Task: estimate the r2SCAN result for the recoil ejection of F from the surface of pristine Al(100) after an uptake of 12.6 F atoms nm⁻² (primary knock-on atom F in the topmost position, 2 F–Al bonds to the slab, directed along the normal toward vacuum, 1.27 nm² cell, 0 K).
Answer: mean length of its F-Al bonds to the surface (before the kick) 1.82 Å, Bader charge of the kicked F (before the kick) -0.85 e and mean Bader charge of the Al bonded to it (before the kick) 2.56 e